| formula | space group | method | result |
|---|---|---|---|
| 4H-SiC | - | an optimally tuned hybrid (PBE-based) | calculated lowest direct band gap minus fundamental band gap from the optimally tuned hybrid 1.23 eV; optimally tuned short-range exact-exchange fraction 24.9 %; spread Ω of the Wannier function used in the optimal tuning 2.03 Å² |
| Mo15S19 (10-10) | #176 | r2SCAN | workfunction 5.52 eV |
| In2Tm13 (11-2) | #2 | r2SCAN | workfunction 3.44 eV |
| NiMo2As | #12 | r2SCAN | formation energy from the elements -0.12 eV per atom |